Calculated properties

Si-O bond cleavage in Si(OH)3-OH by H2PO4⁻ in aqueous solution, 1 M etchant, 3 more waters treated explicitly, associative channel by ωB97M-V/SMD//B3LYP-D4 (remark: this method missed its lab check) → electronic energy of the reactant complex relative to the separated reactants -55.4 kJ/mol, electronic energy of the first transition state relative to the separated reactants (Si-O forms and H transfer) 4.4 kJ/mol, electronic energy of the intermediate relative to the separated reactants (adduct) -20.8 kJ/mol, electronic energy of the second transition state relative to the separated reactants (Si-O breaks) -14.2 kJ/mol, electronic energy of the product complex relative to the separated reactants -62.4 kJ/mol
a-Si3N4 with an areal density of 4.3 per nm² for NH2 and 4.3 per nm² for NH, reaction N-H* + HfCp(NMe2)3 → N-Hf(C5H5)(NMe2)2* + HNMe2 (HfCp(NMe2)3 = (cyclopentadienyl)tris(dimethylamido)hafnium) at a full inhibitor layer of benzotriazole (bound by benzotriazole + NH2* → C6H4N3* + NH3; 3.4 per nm²), less one molecule per cell,, surface cell area 1.16 nm², p = 10 Pa by transition-state theory on rev-vdW-DF2//r²SCAN+rVV10 (remark: not checked against measurements; its edge-sharing tetrahedra may be unusually reactive; one patch of a glass that a learned potential made; the slab has a lower form; with estimated vibrations) → Arrhenius activation energy of the reaction from the adsorbed state (250 °C) 1.78 eV, log10 of the rate constant of the reaction from the adsorbed state in s⁻¹ (250 °C) -8.1, log10 of the reverse rate constant in s⁻¹ (250 °C) 10.6, log10 of the reaction probability per collision (250 °C) -20.5